Calculations on CdZnI3Br (space group P1) with rVV10 yield a shear modulus (Hill average) of 3.05 GPa, a Young's modulus (Hill average) of 8.32 GPa and a Poisson's ratio (Hill average) of 0.363.
With PET-OMAD-S (machine-learned potential), we obtain for hexagonal B4HfSc (space group P6/mmm, no. 191) a shear modulus (Hill average) of 196.9 GPa, a Young's modulus (Hill average) of 444.8 GPa, an elastic constant C11 of 510.1 GPa, an elastic constant C12 of 49.26 GPa, an elastic constant C13 of 86.95 GPa and an elastic constant C33 of 349.5 GPa.
With PET-OMat-S (machine-learned potential), we obtain for orthorhombic Fe2MnSi3 (space group Cmmm, no. 65) a shear modulus (Hill average) of 91.24 GPa, a Young's modulus (Hill average) of 232.4 GPa, a Poisson's ratio (Hill average) of 0.274, a longitudinal speed of sound in a polycrystal of 7.478 km/s, a transverse speed of sound in a polycrystal of 4.175 km/s and an elastic Debye temperature of 584.6 K.
Calculations on tetragonal Cu2Se4SiZn (space group I-42m, no. 121) with PET-OMAD-S (machine-learned potential) yield a shear modulus (Hill average) of 28.95 GPa, a Young's modulus (Hill average) of 76.46 GPa, an elastic constant C11 of 94.59 GPa, an elastic constant C12 of 59.20 GPa, an elastic constant C13 of 59.26 GPa and an elastic constant C33 of 94.98 GPa.
Calculations on tetragonal Ga2LaSb (space group P4/mmm, no. 123) with MACE-MPA-0 (machine-learned potential) yield a shear modulus (Hill average) of 23.68 GPa, a Young's modulus (Hill average) of 62.13 GPa, an elastic constant C11 of 85.68 GPa, an elastic constant C12 of 48.73 GPa, an elastic constant C13 of 41.43 GPa and an elastic constant C33 of 67.29 GPa.
With PBEsol, we obtain for rhombohedral Hg5MgTe7Zn (space group R3m, no. 160) a shear modulus (Hill average) of 14.14 GPa, a Young's modulus (Hill average) of 38.11 GPa, an elastic constant C11 of 64.53 GPa, an elastic constant C12 of 32.35 GPa, an elastic constant C13 of 27.99 GPa and an elastic constant C33 of 69.15 GPa.
Calculations on Pt2IBr3 (space group P1) with PBEsol yield a shear modulus (Hill average) of 6.68 GPa, a Young's modulus (Hill average) of 16.63 GPa, a highest zone-centre vibration of the computed cell of 242.2 cm⁻¹, an energy of mixing from PtI2 and PtBr2 in the P21/c structure of 4.885 meV/atom, a Poisson's ratio (Hill average) of 0.244 and a longitudinal speed of sound in a polycrystal of 1.647 km/s.
Calculations on HfTaNb4N6 (space group P-6m2) with PET-MAD-S 1.6 (machine-learned potential) yield a shear modulus (Hill average) of 182.9 GPa, a Young's modulus (Hill average) of 440.0 GPa, an elastic constant C11 of 494.2 GPa, an elastic constant C12 of 165.6 GPa, an elastic constant C13 of 81.09 GPa and an elastic constant C33 of 576.5 GPa.
With PET-OMat-S (machine-learned potential), we obtain for tetragonal CaP4Ru4Sr3 (space group I4mm, no. 107) a shear modulus (Hill average) of 30.90 GPa, a Young's modulus (Hill average) of 72.07 GPa, a highest zone-centre vibration of the computed cell of 368.3 cm⁻¹, a Poisson's ratio (Hill average) of 0.166, a longitudinal speed of sound in a polycrystal of 3.995 km/s and a transverse speed of sound in a polycrystal of 2.527 km/s.
With PET-OMat-S (machine-learned potential), we obtain for hexagonal N3Ta2V (space group P-62c, no. 190) a shear modulus (Hill average) of 157.6 GPa, a Young's modulus (Hill average) of 402.8 GPa, an elastic constant C11 of 480.8 GPa, an elastic constant C12 of 228.1 GPa, an elastic constant C13 of 168.9 GPa and an elastic constant C33 of 629.7 GPa.
Calculations on VFeF6 (space group R-3) with HSE06 yield a shear modulus (Hill average) of 36.55 GPa, a Young's modulus (Hill average) of 73.08 GPa, an elastic constant C11 of 67.23 GPa, an elastic constant C12 of -26.65 GPa, an elastic constant C13 of 20.00 GPa and an elastic constant C33 of 94.58 GPa.
Calculations on tetragonal ScSnSr (space group P4/nmm, no. 129) with PET-OMAD-S (machine-learned potential) yield a shear modulus (Hill average) of 22.07 GPa, a Young's modulus (Hill average) of 56.07 GPa, an elastic constant C11 of 68.19 GPa, an elastic constant C12 of 24.09 GPa, an elastic constant C13 of 29.90 GPa and an elastic constant C33 of 62.49 GPa.
With SevenNet-l3i5 (machine-learned potential), we obtain for YLuVAsO8 (space group I-4m2) a shear modulus (Hill average) of 51.11 GPa, a Young's modulus (Hill average) of 135.4 GPa, an elastic constant C11 of 223.3 GPa, an elastic constant C12 of 47.97 GPa, an elastic constant C13 of 86.68 GPa and an elastic constant C33 of 291.7 GPa.
With PET-MAD-S 1.6 (machine-learned potential), we obtain for rhombohedral AsLu2Te (space group R-3m, no. 166) a shear modulus (Hill average) of 46.03 GPa, a Young's modulus (Hill average) of 115.3 GPa, an elastic constant C11 of 136.3 GPa, an elastic constant C12 of 37.53 GPa, an elastic constant C13 of 58.20 GPa and an elastic constant C33 of 119.8 GPa.
Calculations on orthorhombic MoNiTi (space group Fmmm, no. 69) with EAM (force field) yield a shear modulus (Hill average) of 77.67 GPa, a Young's modulus (Hill average) of 202.9 GPa, a Poisson's ratio (Hill average) of 0.306, a longitudinal speed of sound in a polycrystal of 6.047 km/s, a transverse speed of sound in a polycrystal of 3.197 km/s and an elastic Debye temperature of 433.8 K.
Calculations on tetragonal Br2ClILi4 (space group I-4, no. 82) with SevenNet-l3i5 (machine-learned potential) yield a shear modulus (Hill average) of 5.95 GPa, a Young's modulus (Hill average) of 16.24 GPa, a highest zone-centre vibration of the computed cell of 366.4 cm⁻¹, a Poisson's ratio (Hill average) of 0.364, a longitudinal speed of sound in a polycrystal of 3.175 km/s and a transverse speed of sound in a polycrystal of 1.469 km/s.
Calculations on Au2CdSiSe2Te2 (space group C2) with SevenNet-0+D3(BJ) (machine-learned potential) yield a shear modulus (Hill average) of 8.93 GPa, a Young's modulus (Hill average) of 25.03 GPa, a Poisson's ratio (Hill average) of 0.401, a longitudinal speed of sound in a polycrystal of 2.667 km/s, a transverse speed of sound in a polycrystal of 1.085 km/s and an elastic Debye temperature of 123.6 K.
With r2SCAN, we obtain for rhombohedral BiInO3 (space group R3c, no. 161) a shear modulus (Hill average) of 33.30 GPa, a Young's modulus (Hill average) of 89.54 GPa, an elastic constant C11 of 179.0 GPa, an elastic constant C12 of 116.2 GPa and an elastic constant C13 of 49.22 GPa.
Calculations on TaIrGe (space group F-43m) with PET-MAD-S 1.6 (machine-learned potential) yield a shear modulus (Hill average) of 79.01 GPa, a Young's modulus (Hill average) of 208.2 GPa, an elastic constant C11 of 265.6 GPa, an elastic constant C12 of 153.1 GPa, an elastic constant C44 of 99.20 GPa and a Poisson's ratio (Hill average) of 0.318.
Calculations on monoclinic Al2CuPdTi2 (space group C2/m, no. 12) with SevenNet-0 (machine-learned potential) yield a shear modulus (Hill average) of 41.53 GPa, a Young's modulus (Hill average) of 112.3 GPa, a Poisson's ratio (Hill average) of 0.352, a longitudinal speed of sound in a polycrystal of 5.624 km/s, a transverse speed of sound in a polycrystal of 2.689 km/s and an elastic Debye temperature of 361.8 K.
Calculations on cubic PdPtSi (space group F-43m, no. 216) with PET-OMAD-S (machine-learned potential) yield a shear modulus (Hill average) of 40.63 GPa, a Young's modulus (Hill average) of 114.0 GPa, an elastic constant C11 of 242.6 GPa, an elastic constant C12 of 173.3 GPa, an elastic constant C44 of 45.21 GPa and a Poisson's ratio (Hill average) of 0.403.
Calculations on In4Ga3P2As5 (space group R3m) with PET-OMAD-S (machine-learned potential) yield a shear modulus (Hill average) of 28.96 GPa, a Young's modulus (Hill average) of 74.75 GPa, an elastic constant C11 of 101.5 GPa, an elastic constant C12 of 38.93 GPa, an elastic constant C13 of 33.84 GPa and an elastic constant C33 of 119.7 GPa.
With PET-OMat-S (machine-learned potential), we obtain for trigonal Pt3SiSn2Ti3 (space group P3m1, no. 156) a shear modulus (Hill average) of 60.34 GPa, a Young's modulus (Hill average) of 158.8 GPa, an elastic constant C11 of 229.8 GPa, an elastic constant C12 of 104.4 GPa, an elastic constant C13 of 97.18 GPa and an elastic constant C33 of 237.0 GPa.
With PET-OMat-S (machine-learned potential), we obtain for Cd3MgS2Se2 (space group R3m) a shear modulus (Hill average) of 16.31 GPa, a Young's modulus (Hill average) of 44.02 GPa, an elastic constant C11 of 75.25 GPa, an elastic constant C12 of 37.97 GPa, an elastic constant C13 of 32.93 GPa and an elastic constant C33 of 80.79 GPa.
With MACE-MPA-0 (machine-learned potential), we obtain for trigonal C5MoSi4 (space group P3m1, no. 156) a shear modulus (Hill average) of 111.3 GPa, a Young's modulus (Hill average) of 279.9 GPa, an elastic constant C11 of 368.3 GPa, an elastic constant C12 of 98.54 GPa, an elastic constant C13 of 97.33 GPa and an elastic constant C33 of 410.4 GPa.
With PET-OMat-S (machine-learned potential), we obtain for orthorhombic Mn5Pt (space group Cmmm, no. 65) a shear modulus (Hill average) of 77.28 GPa, a Young's modulus (Hill average) of 180.7 GPa, a Poisson's ratio (Hill average) of 0.169, a longitudinal speed of sound in a polycrystal of 4.379 km/s, a transverse speed of sound in a polycrystal of 2.764 km/s and an elastic Debye temperature of 386.6 K.
With MACE-MPA-0 (machine-learned potential), we obtain for monoclinic Al3CuY2 (space group Cm, no. 8) a shear modulus (Hill average) of 44.68 GPa, a Young's modulus (Hill average) of 110.8 GPa, a Poisson's ratio (Hill average) of 0.240, a longitudinal speed of sound in a polycrystal of 5.470 km/s, a transverse speed of sound in a polycrystal of 3.200 km/s and an elastic Debye temperature of 386.4 K.
With PET-OMat-S (machine-learned potential), we obtain for rhombohedral Hg4S2Te3Zn (space group R3m, no. 160) a shear modulus (Hill average) of 15.57 GPa, a Young's modulus (Hill average) of 41.31 GPa, an elastic constant C11 of 62.80 GPa, an elastic constant C12 of 26.99 GPa, an elastic constant C13 of 25.75 GPa and an elastic constant C33 of 76.49 GPa.
With MACE-MPA-0 (machine-learned potential), we obtain for monoclinic GaN6Sc2Zr3 (space group C2/m, no. 12) a shear modulus (Hill average) of 131.1 GPa, a Young's modulus (Hill average) of 327.0 GPa, a highest zone-centre vibration of the computed cell of 504.5 cm⁻¹, an energy of mixing from ScZrN2 and GaZrN2 in the P4/mmm structure of 15.66 meV/atom, a Poisson's ratio (Hill average) of 0.247 and a longitudinal speed of sound in a polycrystal of 7.956 km/s.
With PBEsol, we obtain for K2NaLiZn2Te4 (space group C222) a shear modulus (Hill average) of 9.09 GPa, a Young's modulus (Hill average) of 23.94 GPa, a highest zone-centre vibration of the computed cell of 348.1 cm⁻¹, an energy of mixing from KLiZnTe2 and KNaZnTe2 in the I-4m2 structure of -0.737 meV/atom, a Poisson's ratio (Hill average) of 0.317 and a longitudinal speed of sound in a polycrystal of 2.810 km/s.
With PET-OMat-S (machine-learned potential), we obtain for trigonal Cd2Mg2S3Se (space group P3m1, no. 156) a shear modulus (Hill average) of 17.47 GPa, a Young's modulus (Hill average) of 47.04 GPa, an elastic constant C11 of 75.57 GPa, an elastic constant C12 of 42.22 GPa, an elastic constant C13 of 35.65 GPa and an elastic constant C33 of 80.66 GPa.
With PET-OMat-S (machine-learned potential), we obtain for orthorhombic CaH2MgN2 (space group Pnnm, no. 58) a shear modulus (Hill average) of 49.37 GPa, a Young's modulus (Hill average) of 124.7 GPa, a highest zone-centre vibration of the computed cell of 3179 cm⁻¹, a Poisson's ratio (Hill average) of 0.263, a longitudinal speed of sound in a polycrystal of 7.519 km/s and a transverse speed of sound in a polycrystal of 4.266 km/s.